Formula  Symmetry  Case  Functional  Remark  ²⁷Al nuclear quadrupole coupling constant (NQCC) [MHz]  Spin density integrated over the atom's Voronoi cell [electrons]
α-Al2O3  R-3c  aluminum self-interstitial (Al_i), charge +2, spin 1/2, about C3 symmetry, nucleus: Al with 6 O at 1.91 to 1.99 Å and 1 Al at 2.25 Å, part of the defect, 2.25 Å from the atom with the most spin  r²SCAN on HSE06 geometries  this charge is never the stable one  -12.8  0.201